Simulation summary

Calculations on trigonal InGa5P5Sb (P3m1) (-1.2% (0001) biaxial strain) with SevenNet-0 (machine-learned potential) yield an average volume per atom of 22.6 Å3/atom. With SG4, we obtain for rhombohedral AgInSeTe (R3m) an average volume per atom of 29.9 Å3/atom. Calculations on tetragonal CaPbO2S (P4mm) with MACE-MPA-0 (machine-learned potential) yield an average volume per atom of 19.6 Å3/atom. Calculations on orthorhombic HfZrMn2Fe2P4 (C222) with MACE-MPA-0 (machine-learned potential) yield an average volume per atom of 12.8 Å3/atom. With hybrid DFT (HSE06), we obtain for Cs4Cu2AuAg (Pmm2) (remark: doubtful: it relaxed to a cell whose proportions differ from the given one's by over 8%) an average volume per atom of 43.5 Å3/atom. Calculations on Mg2Hg2ZnTe5 (R3m) with r2SCAN+D4 yield an average volume per atom of 33.0 Å3/atom. With PBE0, we obtain for rhombohedral YCrF6 (R-3) (-4.5% (0001) biaxial strain) an average volume per atom of 15.7 Å3/atom. Calculations on D0c Pt3Al with hybrid DFT (HSE06) yield an average volume per atom of 14.6 Å3/atom.